First-principles data

Crystal & Symmetry & Method & Elastic shear modulus [GPa] & Young's modulus [GPa] \\
\hline
cubic Ca3Fe4Sn12Y & Pm-3n & r2SCAN & 27 & 70 \\
monoclinic BiNbO4 & C2/c & r2SCAN & 50 & 134 \\
hexagonal CMnRe & P63mc & r2SCAN & 220 & 498 \\
trigonal GaInSbSe & P-3m1 & r2SCAN+rVV10 & 20 & 51 \\